LaSnSbO6 [#163] by DFT-PBEsol => formation energy per atom -2.25 eV atom⁻¹
CaNiF6 [#148], biaxial ε∥ = +2.4%, (11-20) plane by DFT-PBEsol => cell volume per atom 13.1 Å3/atom
Ba2Zn2Se3S [Pm] by DFT-HSE06 => lattice constant a 7.190 Å, lattice parameter b 5.328 Å, unit-cell edge length c 7.245 Å, crystallographic density Dx 4.039 g/cm3, mean nearest-neighbor separation 2.622 Å
ordered Mg0.8Hg0.2Te [#166], external pressure of 1 GPa by DFT-r2SCAN => lattice constant a 4.198 Å, unit-cell edge length c 51.80 Å, crystallographic density Dx 5.896 g/cm3, mean nearest-neighbor separation 2.968 Å, distance from mercury to the closest atom in its first coordination shell 3.041 Å, largest Hg–ligand distance in the first coordination shell 3.041 Å